CuVO3 (space group Im-3) / r2SCAN (remark: has imaginary modes) / most imaginary phonon frequency -108 cm^-1
Si2(CN2)N2 (space group Aea2) / r2SCAN (remark: has imaginary modes) / most imaginary phonon frequency -43 cm^-1 / ω_max 2479 cm^-1 / ωLO,max at Γ 2478 cm^-1
tetragonal LaBiOS2 / r2SCAN+rVV10 (remark: has imaginary modes) / most imaginary phonon frequency -74 cm^-1 / ω_max 549 cm^-1 / ωLO,max at Γ 549 cm^-1
SrIrO4 (space group C2/c) / r2SCAN (remark: has imaginary modes) / most imaginary phonon frequency -26 cm^-1 / ω_max 785 cm^-1
BaLa2GeN4 (space group Cmcm) / r2SCAN (remark: has imaginary modes) / most imaginary phonon frequency -51 cm^-1 / ω_max 759 cm^-1 / ωLO,max at Γ 759 cm^-1
Li4TaO5 (space group I4/m) / r2SCAN (remark: has imaginary modes) / most imaginary phonon frequency -211 cm^-1
Sr2NbMoO6 (space group C2/m) / r2SCAN+U (remark: has imaginary modes) / most imaginary phonon frequency -55 cm^-1 / ω_max 803 cm^-1
SnGeF6 (space group Fm-3m) / r2SCAN (remark: has imaginary modes) / most imaginary phonon frequency -62 cm^-1 / ω_max 648 cm^-1 / ωLO,max at Γ 640 cm^-1
orthorhombic perovskite potassium niobate / r2SCAN (remark: has imaginary modes) / most imaginary phonon frequency -39 cm^-1 / ω_max 907 cm^-1 / ωLO,max at Γ 826 cm^-1
SrCoSbO5 (space group C2/c) / r2SCAN+U (remark: has imaginary modes) / most imaginary phonon frequency -10 cm^-1 / ω_max 811 cm^-1
CaCu2F6 (space group C2/m) / r2SCAN (remark: has imaginary modes) / most imaginary phonon frequency -64 cm^-1 / ω_max 577 cm^-1 / ωLO,max at Γ 577 cm^-1
Tl2Sr(SeO4)2 (space group R-3m) / r2SCAN (remark: has imaginary modes) / most imaginary phonon frequency -63 cm^-1 / ω_max 919 cm^-1 / ωLO,max at Γ 919 cm^-1
CaBi2O4 (space group Imma) / r2SCAN (remark: has imaginary modes) / most imaginary phonon frequency -171 cm^-1 / ω_max 536 cm^-1
AgFe(SO4)2 (space group C2/m) / r2SCAN+U (remark: has imaginary modes) / most imaginary phonon frequency -14 cm^-1 / ω_max 1265 cm^-1
Ni3FeSe4 (space group P-43m) / r2SCAN (remark: has imaginary modes) / most imaginary phonon frequency -136 cm^-1 / ω_max 293 cm^-1
MnSe2I12 (space group C2/m) / r2SCAN+U+rVV10 (remark: has imaginary modes) / most imaginary phonon frequency -91 cm^-1
CuAsO3 (space group R-3) / r2SCAN (remark: has imaginary modes) / most imaginary phonon frequency -39 cm^-1
Na5MoO4N (space group Cmcm) / r2SCAN (remark: has imaginary modes) / most imaginary phonon frequency -40 cm^-1 / ω_max 987 cm^-1 / ωLO,max at Γ 987 cm^-1
SrLaMgNbO6 (space group I-4) / r2SCAN (remark: has imaginary modes) / most imaginary phonon frequency -85 cm^-1 / ω_max 783 cm^-1
SrMgRu2O8 (space group P-3m1) / r2SCAN (remark: has imaginary modes) / most imaginary phonon frequency -80 cm^-1 / ω_max 921 cm^-1
InTaF6 (space group R-3m) / r2SCAN (remark: has imaginary modes) / most imaginary phonon frequency -45 cm^-1 / ω_max 686 cm^-1
SrAlNbO5 (space group C2/c) / r2SCAN (remark: has imaginary modes) / most imaginary phonon frequency -10 cm^-1 / ω_max 920 cm^-1
MgSnSi4O10 (space group P4/ncc) / r2SCAN (remark: has imaginary modes) / most imaginary phonon frequency -46 cm^-1 / ω_max 1239 cm^-1 / ωLO,max at Γ 1239 cm^-1
BaSrCaWO6 (space group Cm) / r2SCAN (remark: has imaginary modes) / most imaginary phonon frequency -52 cm^-1 / ω_max 827 cm^-1 / ωLO,max at Γ 825 cm^-1